Computed values

kotulskite (palladium monotelluride) (No. 194) / LDA / formation energy: -0.39 eV/atom [observed: formation enthalpy -39 kJ/mol (298 K)]
C5H7F2N5 (No. 62) / rVV10 (remark: without LO-TO splitting) / highest zone-center phonon: 3271 cm-1
AlCuSTe (No. 25) / PBEsol (remark: doubtful: it relaxed to a cell whose proportions differ from the given one's by over 8%) / energy relative to the I212121 order: 6.819 meV/atom
In2NbO8V (No. 3), on the lattice of In2TaNbO8 / HSE06 / calculated smallest direct gap: 3.470 eV